Crystal & Symmetry & Case & Functional & Computed minimum direct band gap [eV] \\
\hline
monoclinic Ag$_{2}$CdS$_{2}$Se$_{2}$Si & C2 & [010] axis strained uniaxially by -1.6% & PBEsol & 0.709 \\